tantalum(V) oxide (Ta<sub>2</sub>O<sub>5</sub>) [Pmmn] by MACE-MPA-0 (machine-learned potential) (remark: doubtful) → energy relative to the I4/mmm phase -124.2 meV per atom